Computed values

formula	space group	functional	calculated band gap [eV]
SrCa3Te4	Cmmm	DFT (PBEsol)	1.40
Na5LiO6	Cm	hybrid DFT (HSE06)	4.30
HfSnO4	I-4m2	hybrid DFT (HSE06)	4.90
LiAlSiSe4	I-4	hybrid DFT (HSE06)	3.68